## TiSn<sub>6</sub>O<sub>8</sub> (titanium tin oxide) (space group P2<sub>1</sub>/c)
DFT-r2SCAN results
density: 5.62 g/cm³
energy above competing phases: 60 meV/atom
cohesive energy: 4.86 eV/atom

## CaDy<sub>16</sub>HfSe<sub>7</sub>S<sub>20</sub> (space group Cm)
DFT-r2SCAN results
density: 5.46 g/cm³

## WCl<sub>2</sub>F (space group Cmcm)
r2SCAN+U+rVV10 results
density: 5.04 g/cm³
energy above competing phases: 96 meV/atom

## Be<sub>2</sub>VN<sub>3</sub> (beryllium vanadium nitride) (space group P1)
DFT-r2SCAN results
density: 3.54 g/cm³
cohesive energy: 5.51 eV/atom

## rock-salt magnesia
DFT-r2SCAN results
density: 3.60 g/cm³
energy above competing phases: -1570 meV/atom
cohesive energy: 5.25 eV/atom
expt.: density = 3.58 g/cm³ (magnesia), cohesive energy = 1000 kJ/mol

## indium(I) selenide (space group P-3m1)
optB86b-vdW results
density: 6.16 g/cm³
energy above competing phases: 10 meV/atom
states at Fermi level: 0.29 per eV per atom
expt.: In2Se (phase not stated): density = 6.17 g/cm³

## PdPb2Bi2 (space group P4/nmm)
optB86b-vdW results
density: 11.50 g/cm³
energy above competing phases: 22 meV/atom
states at Fermi level: 0.47 per eV per atom

## ZrZnGa4Al10 (space group P4/mmm)
DFT-r2SCAN results
density: 4.51 g/cm³
energy above competing phases: 63 meV/atom
cohesive energy: 3.48 eV/atom
states at Fermi level: 0.33 per eV per atom

## NaTlSe (sodium thallium selenide) (space group F-43m)
r2SCAN+rVV10 results
density: 5.41 g/cm³
energy above competing phases: 146 meV/atom
cohesive energy: 2.75 eV/atom

## Ti<sub>6</sub>Fe<sub>15</sub>Si<sub>7</sub> (titanium iron silicide) (space group R-3)
DFT-r2SCAN results
density: 7.02 g/cm³
energy above competing phases: 32 meV/atom
cohesive energy: 5.12 eV/atom
states at Fermi level: 0.34 per eV per atom

## Nb6C5O2 (space group R-3m)
DFT-r2SCAN results
density: 7.19 g/cm³
cohesive energy: 7.42 eV/atom
states at Fermi level: 0.265 per eV per atom

## Ti<sub>2</sub>NbC<sub>3</sub> (titanium niobium carbide) (space group P-3m1)
DFT-r2SCAN results
density: 5.91 g/cm³
energy above competing phases: 10 meV/atom
cohesive energy: 7.33 eV/atom
states at Fermi level: 0.25 per eV per atom

## Sc<sub>3</sub>NbP<sub>4</sub> (scandium niobium phosphide) (space group P6<sub>3</sub>/mmc)
DFT-PBEsol results
density: 4.22 g/cm³
energy above competing phases: 38 meV/atom
states at Fermi level: 0.06 per eV per atom

## K<sub>2</sub>MgSb (potassium magnesium antimonide) (space group P4/nmm)
DFT-r2SCAN results
density: 2.22 g/cm³
energy above competing phases: 39 meV/atom
cohesive energy: 2.01 eV/atom
states at Fermi level: 0.27 per eV per atom

## ruthenium ditelluride (space group Pa-3)
DFT-r2SCAN results
density: 8.85 g/cm³
energy above competing phases: 11 meV/atom
cohesive energy: 4.00 eV/atom
expt.: density = 9.066 g/cm³ (pyrite)

## Ba<sub>7</sub>Ru<sub>2</sub>O<sub>12</sub> (barium ruthenium oxide) (space group P2<sub>1</sub>2<sub>1</sub>2)
DFT-r2SCAN results
density: 6.08 g/cm³
energy above competing phases: 37 meV/atom
cohesive energy: 5.30 eV/atom

## SnB12Cl12 (space group R3)
DFT-r2SCAN results
density: 2.05 g/cm³
energy above competing phases: -90 meV/atom
cohesive energy: 4.55 eV/atom

## PaOs<sub>3</sub>B (protactinium osmium boride) (space group P-6m2)
r2SCAN+rVV10 results
density: 18.02 g/cm³
energy above competing phases: 285 meV/atom
cohesive energy: 7.92 eV/atom
states at Fermi level: 0.94 per eV per atom

## Sr<sub>14</sub>Ge<sub>11</sub>N<sub>6</sub> (space group Pmn2<sub>1</sub>)
r2SCAN+rVV10 results
density: 4.68 g/cm³
energy above competing phases: 8 meV/atom
cohesive energy: 4.06 eV/atom
states at Fermi level: 0.18 per eV per atom

## Zn<sub>2</sub>HfTiN<sub>4</sub> (zinc hafnium titanium nitride) (space group Pmn2<sub>1</sub>)
DFT-r2SCAN results
density: 6.80 g/cm³
energy above competing phases: 25 meV/atom
cohesive energy: 5.24 eV/atom

## intermetallic Ta<sub>2</sub>NiBe<sub>3</sub> (space group R-3m)
DFT-r2SCAN results
density: 10.58 g/cm³
energy above competing phases: 79 meV/atom
cohesive energy: 5.59 eV/atom
states at Fermi level: 0.53 per eV per atom

## Ge<sub>4</sub>SiO<sub>4</sub>TeSe<sub>5</sub> (space group P-4)
DFT-r2SCAN results
density: 3.44 g/cm³
energy above competing phases: 60 meV/atom
cohesive energy: 4.17 eV/atom

## stannous oxide (space group P31c)
r2SCAN+rVV10 results
density: 6.34 g/cm³
energy above competing phases: 129 meV/atom
cohesive energy: 4.49 eV/atom
expt.: SnO (P4/nmm): cohesive energy = 837.1 kJ/mol (atomisation enthalpy at 298 K); SnO (tP4, P4/nmm): density = 6.45 g/cm³

## Ca<sub>5</sub>Pb<sub>3</sub>Zr<sub>8</sub>O<sub>24</sub> (calcium lead zirconium oxide) (space group R3)
DFT-r2SCAN results
density: 5.89 g/cm³
energy above competing phases: 34 meV/atom
cohesive energy: 6.56 eV/atom